DFT results

Compound	Space group	Method	Remark	Result	expt.
Sr5YTe6	C2/m	r2SCAN+rVV10	-	elastic constant (C46) 13.9 GPa	-
PtAu	Cmmm	r2SCAN	-	electrons per atom (filled shells, Pt 5d) 9.0; band centre from the Fermi level (filled shells, Pt 5d) -2.78 eV; electrons per atom (filled shells, Au 5d) 9.7; band centre from the Fermi level (filled shells, Au 5d) -4.10 eV	-
VBe12	I4/mmm	r2SCAN	metallic, and in good metals electrons carry most of the heat	bulk over shear modulus 0.85; longitudinal sound speed 11.7 km/s; transverse sound speed 7.94 km/s; mean sound speed 8.66 km/s; Debye temperature 1275 K; minimum lattice thermal conductivity 3.8 W/(m K)	-
SrEuSi	Pnma	r2SCAN	-	nearest neighbours (Eu–Si) 3.11 Å; nearest neighbours (Sr–Si) 3.28 Å	-
AgAu5	P-62m	r2SCAN	-	resistivity times mean free path along worst axis 9.90 ×10⁻¹⁶ Ω m²	-
rhombohedral C60 polymer (C)	R-3m	r2SCAN+rVV10 shifted to the HSE06 gap	-	refractive index at 589 nm (across c) 2.75; refractive index at 589 nm (along c) 2.46	C (graphite, P63/mmc): refractive index = 2.515 (at 413 nm, in the basal plane), refractive index = 1.81 (at 546 nm, along c)
Sr2Pd4Sn3Ge	P-4m2	r2SCAN	-	electrons per atom (filled shells, Ge 4s) 1.6; band centre from the Fermi level (filled shells, Ge 4s) -8.35 eV; electrons per atom (filled shells, Ge 4p) 3.0; band centre from the Fermi level (filled shells, Ge 4p) -2.77 eV	-
Mg4RhPtSi2	P-6m2	r2SCAN	-	nearest neighbours (Pt–Si) 2.44 Å; nearest neighbours (Rh–Si) 2.44 Å; nearest neighbours (Mg–Mg) 2.79 Å; nearest neighbours (Mg–Pt) 2.84 Å	-
Zr5Sn3Te	P63/mcm	r2SCAN	-	mean Bader charge (Zr) 1.14 e; mean Bader charge (Sn) -1.54 e; mean Bader charge (Te) -1.09 e	-
Ca8Ga2Ge	C2/m	r2SCAN	-	mean Bader charge (Ca) 1.16 e; mean Bader charge (Ga) -3.11 e; mean Bader charge (Ge) -3.02 e	-
AuSb2	Cmcm	r2SCAN+rVV10	-	permittivity at 633 nm (ε1) -37; permittivity at 633 nm (ε2) 20	-
MoSi	Pnma	r2SCAN	-	states at the Fermi level 0.11 per eV per atom	-
Ti2Sn	Pnma	r2SCAN	-	mean Bader basin volume (Ti) 13.9 Å³; mean Bader basin volume (Sn) 27.5 Å³	-
LiHo3Ge2O8F2	C2/c	r2SCAN shifted to the HSE06 gap	-	refractive index at long wavelengths 1.78; electronic permittivity 3.17; refractive index at 589 nm 1.80; birefringence at long wavelengths 0.033; birefringence at 589 nm 0.035; Abbe number 58	-
Ba2PdPt4Sn3	P-4m2	r2SCAN	-	plasma frequency 4.13 eV; rms Fermi velocity 5.39 ×10⁵ m/s; resistivity times mean free path 16.1 ×10⁻¹⁶ Ω m²; lowest plasma frequency 2.61 eV; highest plasma frequency 4.70 eV; resistivity times mean free path along best axis 12.6 ×10⁻¹⁶ Ω m²	-
CsBaRhF6	F-43m	r2SCAN	-	field gradient Vzz (Cs) 0.00 ×10²¹ V/m²; field gradient Vzz (Ba) 0.00 ×10²¹ V/m²; field gradient Vzz (Rh) 0.00 ×10²¹ V/m²; field gradient Vzz (F) 13.1 ×10²¹ V/m²; field gradient's asymmetry (F) 0.34	-